Computed values

Crystal; Space group; Case; Theory; Remark; Result; experiment
(101̄)-oriented Ca₂AlSbO₆ surface; P2₁/c, #14; terminated by 2 O, with O beneath; DFT-r2SCAN; -; "occupied surface-state energy relative to the VBM 0.76 eV; energy separation of unfilled surface states below the conduction-band bottom 1.21 eV; isotropic part of the surface stress tensor (positive for tension) 2.2 N/m"; -
Hf₃SnO₈; P2, #3; point defect Oᵢ, defect formation energy minimized over growth conditions; r²SCAN with HSE06 band edges; -; formation energy in the -2 charge state with the Fermi level at the valence band maximum 8.09 eV; -
HgBeSe₂; I4̄2d, #122; point defect Beᵢ, defect formation energy minimized over growth conditions; r²SCAN with HSE06 band edges; -; "formation energy in the +2 charge state with the Fermi level at the valence band maximum 0.15 eV; formation energy in the 0 charge state with the Fermi level at the valence band maximum 3.59 eV"; -
(001)-oriented Ti₃Ni₄Sb₄ surface; I4̄2m, #121; TiSb₂-terminated, with 2 Ni beneath and, on the other side, terminated by 2 Ni, with Sb beneath; DFT-r2SCAN; -; "average surface energy 1.78 J/m2; average tensile surface stress (τ_11 + τ_22)/2 1.1 N/m"; -
(0001)-oriented Ca₂MnIr₃ surface; R3̄m, #166; terminated by a half layer of Mn, with Ca beneath; DFT-r2SCAN; -; surface relaxation Δz of the outer Mn atoms (relative to the slab center, outward positive) -0.12 Å; -
C; Fd-3m; P on C's site next to Sn on C's site; DFT-r2SCAN; P_C–Sn_C(-1) may not be converged; (+1/-1) thermodynamic transition level above the valence band edge 3.61 eV; -
(0001)-oriented MnGe(BO₃)₂ surface; R3̄, #148; terminated by a half layer of Mn, with BO₃ beneath; r²SCAN+U; -; surface relaxation Δz of the outer Mn atoms (relative to the slab center, outward positive) -0.59 Å; -
Cd₂ZnSe₂S; Cmc2₁, #36; point defect S_Se, defect formation energy minimized over growth conditions; r²SCAN+rVV10 with HSE06 band edges; -; formation energy (E_F = E_g/2) 0.04 eV; -
SrRuO3; R-3c; (0001) surface, ending in half a plane of Ru over SrO3; DFT-r2SCAN; -; surface energy σ 1.44 J/m2; -
(001)-oriented Tb₂Rh₃Sn₅ surface; Cmc2₁, #36; Sn-terminated, with RhSn beneath; DFT-r2SCAN; -; work function Φ 4.57 eV; -
In₆WO₁₂; R3̄, #148; point defect V_O×, 18f site at (0.02, 0.22, 0.39), O-rich conditions; DFT-r2SCAN; -; formation energy 3.95 eV; -
indium monoantimonide; -; point defect C_Sb; r²SCAN+rVV10 with HSE06 band edges; -; "(0/-1) thermodynamic transition level above the valence band edge 0.02 eV; (0/-1) thermodynamic transition level below the conduction band edge 0.35 eV"; -
BeAl₂SiN₄; I4̄2m, #121; point defect Al_Si; r²SCAN with HSE06 band edges; further charges may be stable; "unpaired-spin count for q = 0 1; unpaired-spin count for q = -1 0.00"; -
(101)-oriented Zn₂OSe surface; I4̄2d, #122; terminated by a half layer of Zn, with Se beneath; DFT-r2SCAN; -; surface relaxation Δz of the outer Zn atoms (relative to the slab center, outward positive) -0.57 Å; -
NaHf₂(AsO₄)₃; R3̄c, #167; point defect Al_Hf; DFT-HSE06; further charges may be stable; "(0/-1) thermodynamic transition level above the valence band edge 0.92 eV; (0/-1) thermodynamic transition level below the conduction band edge 5.27 eV"; -
Ca2Pd2Ga; C2/c; (001) surface, ending in half a plane of Ga over Ca; DFT-r2SCAN; -; work function Φ 3.09 eV; -
(112̄)-oriented yavapaiite-type BaGe(PO₄)₂ surface; -; O-terminated, with O and 2 O beneath; DFT-r2SCAN; -; surface relaxation Δz of the outer O atoms (relative to the slab center, outward positive) -0.12 Å; -
wurtzite InP; P63mc; Mg on In's site; r²SCAN+rVV10 with HSE06 band edges; -; "(0/-1) thermodynamic transition level above the valence band edge 0.06 eV; (0/-1) thermodynamic transition level below the conduction band edge 1.42 eV"; InP (F-43m): defect level above the valence band = 0.041 eV (for Mg, shallow acceptor), defect level above the valence band = 41 meV (for Mg, shallow acceptor, cation site)
Na2HfSi2O7; P-1; O vacancy, site 2i at 0.32 0.78 0.04; r²SCAN with HSE06 band edges; -; "ZPL energy for electron capture by the +1 charge state 3.48 eV; Franck–Condon shift for electron capture at charge +1 1.72 eV; mean phonon energy E_ph for capture of an electron by the +1 charge state 65 meV; lower bound to the Huang-Rhys S factor for electron capture at a centre in charge state +1 26.4; classical ΔE_b for nonradiative electron capture at charge +1 0.45 eV; emission peak energy for radiative electron capture in charge state +1 1.75 eV"; -
Zn₂AlO₂N; Cmc2₁, #36; point defect Mg_Al; r²SCAN with HSE06 band edges; further charges may be stable; "(0/-1) thermodynamic transition level above the valence band edge 1.44 eV; (0/-1) thermodynamic transition level below the conduction band edge 1.87 eV"; -
Ag2SnSe3; Imm2; Sr on Ag's site, in the growth that favours it most; r²SCAN+rVV10 with HSE06 band edges; -; "formation energy in the +1 charge state with the Fermi level at the valence band maximum 0.97 eV; formation energy in the 0 charge state with the Fermi level at the valence band maximum 1.02 eV"; -
wurtzite beryllium monoxide; -; B_Be-V_Be associate; DFT-HSE06; -; "metastable (-1/-2) thermodynamic transition level above the valence band edge 9.01 eV; metastable (-1/-2) thermodynamic transition level below the conduction band edge 0.56 eV; metastable (-2/-3) thermodynamic transition level above the valence band edge 7.66 eV; metastable (-2/-3) thermodynamic transition level below the conduction band edge 1.92 eV; metastable (-3/-4) thermodynamic transition level above the valence band edge 9.48 eV; metastable (-3/-4) thermodynamic transition level below the conduction band edge 0.10 eV"; -
SrGaAlS₄; P4/nbm, #125; point defect Fe_Ga; r²SCAN with HSE06 band edges; -; spectral width of the emission at T = 300 K (h⁺ capture, initial q = -1) 0.39 eV; -
(101̄0)-oriented NaBe₄SbO₇ surface; P6₃mc, #186; terminated by a half layer of O, with NaBeSbO beneath; DFT-r2SCAN; -; surface relaxation Δz of the outer O atoms (relative to the slab center, outward positive) 0.01 Å; -
BiB₂O₄F; P3₂, #145; point defect Pb_Bi; DFT-HSE06; further charges may be stable; "(+1/-1) thermodynamic transition level above the valence band edge 1.30 eV; (+1/-1) thermodynamic transition level below the conduction band edge 4.65 eV"; -
(101̄)-oriented hafnium trisulphide surface; P2₁/m, #11; terminated by a half layer of S, with Hf, a half layer of S and S beneath, from the bulk band edges; DFT-HSE06; -; valence band maximum below the vacuum level 6.25 eV; -
bixbyite In2O3; Ia-3; Al on In's site next to C on O's site; DFT-r2SCAN; "Al_In–C_O(+6) may not be converged; C_O(+6) may not be converged"; pairing energy for (Al_In-C_O)•••••• formed from Al_In× + C_O•••••• (> 0 is attractive) 1.30 eV; -
(001)-oriented AuSn₄ surface; I4₁/a, #88; terminated by 2 Sn, with 2 Sn beneath; DFT-r2SCAN; -; work function Φ 4.13 eV; -
AgZnInSe₃; Cm, #8; point defect Zn_In, defect formation energy minimized over growth conditions; r²SCAN+rVV10 with HSE06 band edges; further charges may be stable; formation energy in the -1 charge state with the Fermi level at the valence band maximum 0.66 eV; -
(011̄2)-oriented magnesium hexafluorogermanate surface; R3̄, #148; F-terminated, with 2 F beneath, from the bulk band edges; DFT-HSE06; -; electron affinity χ 3.64 eV; -
Sr₂ZnBiP; P2₁/m, #11; point defect Al_Zn, defect formation energy minimized over growth conditions; r²SCAN+rVV10 with HSE06 band edges; -; formation energy (E_F = E_g/2) 0.99 eV; -
(110)-oriented Sr₄Ir₆O₁₉ surface; I23, #197; O-terminated, with Sr₂O₃ beneath; DFT-r2SCAN; -; work function Φ 4.83 eV; -